{"formula": "F-doped Σ5 (210)[001] symmetric tilt grain boundary in bcc Mo", "case": "on Mo sites, solute coverage 1.13 atoms/nm²", "xc": "LAK + Landauer transport", "remark": "the same calculation in r2SCAN missed its lab check on pure metals' clean boundaries; may not be converged", "specific resistance added to the clean boundary's [fΩ m²]": -0.072, "specific resistance [fΩ m²]": 0.919, "mean electron reflection probability [%]": 51.8, "Landauer conductance per area [×10¹⁵ S/m²]": 0.5629}